With SevenNet-0 (machine-learned potential), we obtain for Zn$_{2}$SnSiO$_{6}$ [R3] (remark: without LO-TO splitting) a highest zone-center phonon of 737 cm⁻¹.